Calculated properties

C11b MoSi2 with B substituted on Si sites at the (114)[1-10] symmetric tilt grain boundary (Si-site substitution, d = 0.3 Å from the GB plane, GB area per solute 0.81 nm²) was studied in r2SCAN (remark: not checked against measurements), where its segregation energy from substitutional solution in the MoSi2 bulk (negative when the solute is bound) equals -1.54 eV. Within r²SCAN+rVV10, Mo substituting for Si at the coincidence interface of tetragonal MoSi2(110) with two sheets of graphene (antisite areal density 1/(0.71 nm²), 4-to-13 surface-cell match at 13.9° rotation, graphene strained 2.1% and 1.8% to fit) (remark: not checked against measurements; an idealized interface, with no sites tried inside the graphene; the antisite atom relaxes over 1 Å off that site) is found to have a lowest segregation energy, referenced to a substitutional site in bulk MoSi2 (negative values favour segregation) of -3.12 eV. Within r2SCAN, Cl substituting for Si at the coincidence interface of tetragonal MoSi2(110) with N-terminated TiN(111) (solute on an Si site, 1.4 Å from the interface, 0.71 nm²/solute, 4:9 matched surface cells, rotated 0.1°, TiN strained by 0.9%/0.6%) (remark: not checked against measurements; an idealized interface, with no sites tried inside the TiN) is found to have a segregation energy from substitutional solution in the MoSi2 bulk (negative when the solute is bound) of -2.73 eV. S substituting for Si at the coincidence interface of tetragonal MoSi2(110) with bcc Ta(110) (one solute atom per 1.06 nm², matched at 3:7 surface cells, rotated by 24.7°, Ta strained by 1.4% and -3.1%) was studied in PBEsol (remark: not checked against measurements; an idealized interface, with no sites tried inside the Ta), where its lowest segregation energy, referenced to a substitutional site in bulk MoSi2 (negative values favour segregation) equals -1.10 eV. Cl substituting for Mo at the metastable form of the coincidence interface of tetragonal MoSi2(110) with O-terminated α-quartz SiO2(0001) (one solute atom per 1.59 nm², matched at 9:7 surface cells, rotated by 19°, SiO2 strained by 4.4% and 4%) was studied in PBEsol (remark: not checked against measurements; an idealized interface, with no sites tried inside the SiO2; the partner has distorted; the clean interface may be only metastable; a lower, rearranged form isn't counted; the solute relaxes over 1 Å off that site), where its lowest segregation energy, referenced to a substitutional site in bulk MoSi2 (negative values favour segregation) equals -6.36 eV. Within r2SCAN, Cl substituting for Si at the coincidence interface of tetragonal MoSi2(110) with β-Si3N4(0001) (solute at the most open of the Si sites, 0.53 nm² of interface per solute, matching 3:1 surface unit cells, rotated 29.9°, Si3N4 at 3.1% and 2.8% strain) (remark: not checked against measurements; an idealized interface, with no sites tried inside the Si3N4) is found to have a segregation energy from substitutional solution in the MoSi2 bulk (negative when the solute is bound) of -2.87 eV. Within PBEsol, Cl substituting for Mo at the coincidence interface of tetragonal MoSi2(110) with Si-terminated 3C-SiC(111) (one impurity atom per 0.71 nm², near-coincidence match of 4:9 surface cells, in-plane rotation 0.1°, misfit accommodated by straining SiC -2% and -2.3%) (remark: not checked against measurements; an idealized interface, with no sites tried inside the SiC; the solute relaxes over 1 Å off that site) is found to have a lowest segregation energy, referenced to a substitutional site in bulk MoSi2 (negative values favour segregation) of -3.61 eV. Within r2SCAN, S in place of Si at the MoSi2(110) (tetragonal) / TaN(0001) (WC-type, Ta-terminated) coincidence interface (solute on the most compressed Si site, one per 0.71 nm², 4:9 cell match, 0.1° rotation, TaN strain 2.8% and 2.5%) (remark: not checked against measurements; an idealized interface, with no sites tried inside the TaN) is found to have a segregation energy from substitutional solution in the MoSi2 bulk (negative when the solute is bound) of -0.19 eV.